First-principles data

tetragonal Sn2GeN4 (I-42d, tetragonal)
functional: DFT-PBEsol
remark: doubtful: the cell and its end members may not have kept one structure
alloy formation enthalpy from the I-43d parent compounds Sn3N4 and Ge3N4: -5.830 meV atom⁻¹